Simulation summary

With PBEsol, we obtain for MnTiN [No. 123] a V/N of 9.9 A^3/atom.
Calculations on Cu2Fe2WS5 [No. 1] with r2SCAN+rVV10 yield a V/N of 17.1 A^3/atom.
With G0W0 with spin-orbit coupling, we obtain for Rb2MgSnTe4 [I-42m] a calculated bandgap of 2.11 eV.
With r2SCAN, we obtain for Mn3RuIr2Si3 [No. 38] a spin-spiral stabilization energy relative to the most stable collinear configuration of 0.0 meV per magnetic atom, a spin-spiral twist rate q of 0 ° per nm, a deviation from collinearity of the nearest mutually rotated spins in the spin spiral of 0.00 deg and a fraction of the spin-twist energy cost canceled by competing exchange interactions of 15 %.
Calculations on RhZn3Sb3 [No. 11] with r2SCAN+rVV10 yield a mass density of 8.00 g/cm^3, a formation energy with respect to competing phases of 107 meV/atom, a cohesive energy of the solid of 2.91 eV atom⁻¹ and a D(EF) of 0.30 per eV per atom.
With HSE06, we obtain for TcAs4 [No. 2] a ΔEf of -0.25 eV atom⁻¹.
With r2SCAN, we obtain for KGd4H3Br8 [No. 6] a V/N of 28.6 A^3/atom.
Calculations on CrAl2H6 [Fm-3m] with a learned potential, on a structure that the potential relaxed and DFT didn't yield a mean atomic volume of the structure optimised with a machine-learned potential and not with DFT of 6.43 A^3/atom, a MLIP formation energy (MLIP-relaxed structure, no DFT relaxation) of 0.022 eV atom⁻¹ and a ΔE_MLIP vs. competing phases (MLIP-relaxed, not DFT-relaxed) of 83 meV/atom.